Simulation summary

- am-HfO$_2$ with a surface F concentration of 6.7 at./nm², surface Hf atom (bonded to 6 O, and to Cl of the adsorbate; 3.9 Å below the adsorbate-free surface's top heavy atom) beside intact adsorbed ZrCl4, coverage 0.84 per nm²: HSE06 ΔSCF on r²SCAN+rVV10 geometries (remark: its lab check passed, but had no case like this; one small patch, and a learned potential made the glass; the surface is metastable, as it has a lower form; a bond of the surface opens; less sure for a transition metal in a compound) Hf 4f7/2 core-level shift with respect to the substrate line 0.58 eV
- bare Si0.5Ge0.5(100), with buckled dimers (p(2×2)), Hf atom (in C9H17HfN2; bonded to 2 N and 5 C, and to Ge of the surface) of reacted HfCp(NMe2)3 (split into C9H17HfN2 (on Ge) and C2H6N (on Si)), coverage 0.82 per nm²: PBEsol ΔSCF on r²SCAN+rVV10 geometries (remark: not checked against measurements; one random arrangement of the alloy; other products may be lower; less sure for a transition metal in a compound) Hf 4f7/2 core-level shift relative to Hf bonded to 3 N and 5 C in gas-phase HfCp(NMe2)3 0.01 eV
- hydroxylated monoclinic ZrO$_2$($\bar{1}$11) surface (4.5 bridging OH/nm²), Hf atom (in C10H10ClHf; bonded to Cl and 10 C, and to O of the surface) of reacted HfCp2Cl2 (split into C10H10ClHf (on O) and Cl (on Zr)), coverage 0.75 per nm²: PBEsol ΔSCF on r²SCAN+rVV10 geometries (remark: not checked against measurements; other products may be lower; less sure for a transition metal in a compound) core-level Hf 4f7/2 binding-energy shift (relative to Hf bonded to 2 Cl and 10 C in gaseous HfCp2Cl2) -0.67 eV